| Crystal | Space group | Case | Functional | Ionization potential [eV] |
|---|---|---|---|---|
| carbon (C) | Fd-3m | (111)-oriented surface, 10.3 Å film, hydrogen-capped | PBE+D3(BJ) | 3.6 |